Computed values

| Crystal | Space group | Functional | Result | measured |
|---|---|---|---|---|
| Co3Al3Si | R-3m | r2SCAN | local magnetic moment on Co 0.51 μB | - |
| Pd9Si2 | Pnma, no. 62 | r2SCAN | modulus of rigidity 40.1 GPa; Young's modulus 112 GPa; negative ratio of transverse to axial strain 0.40; theoretical density 10.5 g/cm³; bulk modulus (K) 178 GPa; A_U 0.84 | density = 10.65 g/cm³ (orthorhombic, calculated from X-ray cell) |